r²SCAN predicts that Mo<sub>8</sub>CuAg in P-1 has a mean Cu–neighbor distance (14 nearest neighbors) of 2.901 Å.